First-principles data

- indium titanium oxide In₂Ti₂O₇ (space group C2/m, #12): Boltzmann equation in r2SCAN share of the lattice thermal conductivity that is tunnelling between modes at 300 K by the Boltzmann equation in r2SCAN 6.47 %, ratio of the best direction's lattice thermal conductivity to the worst's at 300 K by the Boltzmann equation in r2SCAN 1.12, lattice thermal conductivity in its worst direction at 300 K by the Boltzmann equation in r2SCAN 5.81 W/(m K), mean width of the phonons, as a share of their frequency, at 300 K by the Boltzmann equation in r2SCAN 3.15 %, mean lattice thermal conductivity in r2SCAN at 300 K 6.13 W/(m K)